First-principles data

Task: estimate the DFT-r2SCAN result for an O atom (bonded to 1 In and 2 Zn at 1.89 to 2.08 Å) in amorphous InGaZnO4 quenched at 270 K/ps (quenched sample no. 6, free of defects) (remark: such values missed their lab check; a learned potential made the glass).
Answer: NQCC C_Q for ¹⁷O 4.48 MHz and EFG asymmetry parameter η 0.65

Task: estimate the DD-RSH-CAM result for a chromium interstitial (Cr(i)) in Te-I (remark: a lower state may be missing; a further charge may be stable; this method missed its lab check).
Answer: lowest value of q among the stable charge states 0.00 e

Task: estimate the r2SCAN+rVV10 result for rutile TiO2 with 4 F for O and 1 Ti vacancy in 16 formula units (lowest arrangement found, stress-free, space group P1, the ideal rutile cell's axes a ≤ b) (remark: not checked against measurements; undoped rutile TiO2 comes out much too soft; includes local shifts around the defects).
Answer: site-averaged Ti polar displacement δa 0.014 Å, average b-axis polar displacement of titanium atoms 0.030 Å and polar displacement parallel to c averaged over titanium sites 0.017 Å

Task: estimate the r2SCAN+rVV10 result for a Si atom (bonded to H and 3 Cl) of intact adsorbed SiHCl3 on adsorbate-free Ru (0001) facet (surface concentration Γ = 0.99 nm⁻²) (remark: at best metastable, as a reacted form is lower).
Answer: Si-H bond distance 1.47 Å, Si-Cl bond distance 2.04 Å and vertical position with respect to the top non-H surface atom prior to adsorption 3.4 Å

Task: estimate the scalar-relativistic ωB97M-V result for a pair of neutral Fe and La atoms in vacuum (lowest-energy electronic solution found, vs. two non-interacting atoms) (remark: not checked against measurements).
Answer: interatomic potential energy U(r) at r = 0.7 Å 662.1 eV, interatomic potential energy U(r) at r = 0.8 Å 390.3 eV, interatomic potential energy U(r) at r = 0.9 Å 228.3 eV, interatomic potential energy U(r) at r = 1 Å 133.9 eV, interatomic potential energy U(r) at r = 1.1 Å 78.92 eV and interatomic potential energy U(r) at r = 1.2 Å 46.37 eV

Q: What does DFT (LDA) give for an anatase cell of 16 TiO2 units with 2 Al and 1 Mo occupying Ti positions (most stable configuration found, cell and ions fully relaxed, P-4m2 symmetry, ideal anatase axes (a ≤ b)) (remark: not checked against measurements)?
A: The unit cell parameter a is 3.729 Å, the lattice parameter b is 3.729 Å, the c-axis length is 9.445 Å and the formula-unit volume is 32.83 Å3.

Q: What does PBE0-D3(BJ)/SMD//B3LYP-D4 give for the wet-etch step in which aqueous NH2O⁻ breaks the Si-O bond of the SiO2 cluster model SiF3-OSi(OH)3 (plus 3 explicit H2O, etchant conc. 1 M, proceeding associatively) (remark: this method missed its lab check)?
A: The G(product complex) − G(separated reactants) at 25 °C is -77.6 kJ mol⁻¹.

Task: estimate the ωB97M-V//ωB97X-D3(BJ) result for the gas-phase reaction GeCl3(OSiH3)⁻ → GeCl2(OSiH3)⁻ + Cl (remark: not checked against measurements).
Answer: dissociation energy at 0 K 1.89 eV

Task: estimate the r2SCAN+rVV10 result for a free-standing (001)-oriented anatase TiO2 film (I41/amd, 6 cation layers thick) (biaxial strain ε = +2%, bare surfaces) (remark: not checked against measurements).
Answer: average bond length d_avg in cation layer 1 from the surface (mean of both sides of the slab) 1.871 Å, average bond length d_avg in cation layer 2 from the surface (mean of both sides of the slab) 1.956 Å and average bond length d_avg in cation layer 3 from the surface (mean of both sides of the slab) 1.959 Å

Task: estimate the r2SCAN ΔSCF on r2SCAN+rVV10 geometries result for a Cl atom (bonded to Si; one of 2 alike) of intact adsorbed SiCl4 on bare RuAl(110) (coverage 1.00 per nm²) (remark: not checked against measurements; at best metastable, as a reacted form is lower).
Answer: Cl 2p3/2 initial-state shift vs. Si-bound Cl in SiCl4(g), adsorbate-free surface work function added 0.87 eV

Task: estimate the DFT-HSE06 result for an adatom of Ti on free-standing monolayer 2H-MoS2 (remark: such sites, shapes and spins missed their lab check).
Answer: vertical distance of Ti above the outermost atomic plane, charge +1 1.51 Å, Bader charge of Ti for the defect in charge state +1 1.26 e, net spin magnetic moment (q = 0) 0.0 μB, nearest-neighbor Ti–S distance in charge state 0 2.11 Å and Bader charge of Ti for the defect in charge state 0 1.48 e

Q: What does r2SCAN+rVV10 give for the ligand transfer O* + BF3 → O-BF2* + F*, which hands F to a top Al atom (originally bonded to 3 O) on pristine amorphous Al2O3 surface (in-plane supercell area: 1.11 nm2) (remark: one patch of a glass that a learned potential made)?
A: The zero-point energy change upon adsorption prior to reaction is 0.04 eV and the zero-point vibrational energy correction to the reaction energy, separated reactants to product is 0.04 eV.

Task: estimate the r2SCAN+rVV10//rev-vdW-DF2 result for N2(ads) → 2 N(ads) on Rh(111) with 9.9 preadsorbed O atoms per nm² (periodic surface cell of 1.01 square nanometres) (remark: the same calculation in rev-vdW-DF2 missed its lab check on clean surfaces' barriers; the barrier may be too high, as the path starts above the reactants' lowest state; the layer rearranges into a higher form than its reference, and a lower one may exist; the search may have missed a lower arrangement of the layer; the slab's lower magnetic state isn't used; it binds differently on the clean surface).
Answer: coverage-induced shift of the transition-state energy from its clean-surface value, both relative to the gas phase 2.08 eV

Task: estimate the PBEsol ΔSCF on r2SCAN+rVV10 geometries result for an N atom (in C2H6N; bonded to 2 C, and to Hf of the surface) of the adsorbed product of the step Hf(NMe2)4 → Hf(NMe2)3* + NMe2* on bare monoclinic HfO2(-111) (coverage 0.76 per nm²) (remark: its lab check passed, but had no case like this; the product may have lower forms).
Answer: N 1s core-electron binding energy (CEBE) from the adsorbate-free substrate's vacuum level on a scale anchored to one measured line 402.30 eV

Q: What does CCSD(T)//ωB97X-D3(BJ) give for the gas-phase dissociative electron attachment e⁻ + O2 → O⁻ + O (parent molecule: oxygen) (remark: not checked against measurements)?
A: The thermochemical threshold at 0 K is 3.61 eV.

Task: estimate the scalar-relativistic r2SCAN result for a pair of neutral Mn and Pd atoms in vacuum (lowest-energy electronic solution found, vs. two non-interacting atoms) (remark: not checked against measurements).
Answer: interatomic potential energy U(r) at r = 0.6 Å 1010.0 eV, interatomic potential energy U(r) at r = 0.7 Å 551.2 eV, interatomic potential energy U(r) at r = 0.8 Å 315.6 eV, interatomic potential energy U(r) at r = 0.9 Å 188.4 eV, interatomic potential energy U(r) at r = 1 Å 115.5 eV and interatomic potential energy U(r) at r = 1.1 Å 71.27 eV

Q: What does PBEsol on HSE06 geometries give for a substitutional cadmium impurity (Cd(Si)) in Si (charge 0, spin 1, about C3v symmetry, nucleus: Si with 4 Si at 2.36 Å, 3.73 Å from the atom with the most spin, mean of 6 alike) (remark: the ground state is unsure; the isotropic part lacks core polarization)?
A: The isotropic HFCC of ²⁹Si is -7.24 MHz and the anisotropic HF interaction constant b for ²⁹Si (defined by A∥ = a + 2b) is -2.14 MHz.

Task: estimate the r2SCAN+rVV10 result for one H2 molecule in P-doped silica glass (PSG, atomic P/Si = 1/8, Si32P4O74 supercell) (at rest in the lowest-energy site of one cell, centered 3.02 Å from the nearest atom of the pristine glass, shortest contact H–O 2.79 Å) (remark: the glass is a bond-switching model).
Answer: QTAIM charge of the molecule 0.00 e, intramolecular bond length 0.747 Å, maximum displacement d_max of any glass atom 0.17 Å and strain energy stored in the glass 0.00 eV

Q: What does TASK on r2SCAN geometries give for P-substituted Si3Ge (P-4m2 host, 1.56% P occupancy of the Ge sites, 1.9×10²⁰ dopants per cm³) (long-range-ordered alloy, regularly spaced neutral dopants, constrained to the pristine r2SCAN cell, no SO coupling) (remark: not checked against measurements)?
A: The number of delocalised electrons contributed per dopant is 1.

Q: What does RPBE//rev-vdW-DF2 give for an adsorption layer of CH3 on the (210) facet of HfSi (silicon termination, cell edges b < c < a) (periodic surface cell of 1.07 square nanometres) (remark: not checked against measurements)?
A: The mean energy of adsorption per adsorbed species at 10.3 nm⁻² (more negative = stronger binding, zero = unbound) is -1.00 eV and the mean energy of adsorption per adsorbed species at 11.2 nm⁻² (more negative = stronger binding, zero = unbound) is -0.91 eV.

Q: What does transition-state theory on ωB97M-V//r2SCAN+rVV10 give for the reaction O-H* + Mo(C6H6)2 → O-Mo(C6H6)(C6H6·H)* at a full inhibitor layer of (dimethylamino)trimethylsilane (bound by SiMe3(NMe2) + H* → SiC3H9* + C2H7N; 2.8 per nm²) on a-SiO2 with an OH site density of 4.1 sites/nm² (1.45 nm² slab cell, gas phase at 10 Pa) (remark: not checked against measurements; a spectator ligand has slipped on or left its metal; a structure isn't fully relaxed; one patch of a glass that a learned potential made; the slab has a lower form; with estimated vibrations)?
A: The log10 of the forward turnover frequency in s⁻¹ at 250 °C, neglecting the reverse reaction is -28.4.

Task: estimate the transition-state theory on rev-vdW-DF2//r2SCAN+rVV10 result for triethylaluminium adsorbed on a full inhibitor layer of (dimethylamino)trimethylsilane (bound by SiMe3(NMe2) → SiC5H14N* + ½ H2; 2.0 per nm²), less one molecule per cell, on bare (110) face of tungsten (1.48 nm² periodic slab model) (remark: not checked against measurements; with estimated vibrations).
Answer: Arrhenius parameter Ea of molecular desorption at 250 °C 2.29 eV, common logarithm of k_des in s⁻¹ for the molecularly adsorbed species leaving intact at 150 °C -6.8, common logarithm of k_des in s⁻¹ for the molecularly adsorbed species leaving intact at 250 °C -1.6 and common logarithm of k_des in s⁻¹ for the molecularly adsorbed species leaving intact at 350 °C 1.9

Q: What does DFT-PBEsol give for the Σ13 (431)[-111] symmetric tilt grain boundary in rock-salt TiN (remark: not checked against measurements)?
A: The grain boundary energy is 2.579 J/m^2.

Q: What does DFT-HSE06 give for a Si DB with three Si nearest neighbours near the interface of Si(001)/SiO2/HfO2:La (0.7 Å inside the Si from interface 4, where its bottom (001) surface meets SiO2) (remark: one site in one model)?
A: The net spin moment, q = 0 is 1 μB, the nearest-neighbor distance of the Si atom, to Si, charge state 0 is 2.329 Å, the IAO-based partial atomic charge on Si at total charge 0 is -0.05 e and the Hirshfeld spin population of the most spin-polarized atom, Si, charge state 0 is 0.53 μB.